K2LiCrF6 (Fm-3m), Ba_{K}, sublattice concentration 1/8
functional: HSE06
M_tot per cell: 13 μB
max. atomic spin moment ms: 3.081 μB

Ta2Sn4Pt2PSe15 (P3m1), far pair
functional: LDA
density of states N(E) averaged over approximately EF ± 0.4 eV: 0.328 states/eV per atom

AgCuZnGeTe4 (I-4), Au_{Ag}, sublattice concentration 1/4
functional: PET-MAD-S 1.6 (machine-learned potential)
energy of substitution: 0.23 eV

Zr3O (P6322)
functional: r²SCAN
density of states N(E) averaged over approximately EF ± 0.4 eV: 0.630 states/eV per atom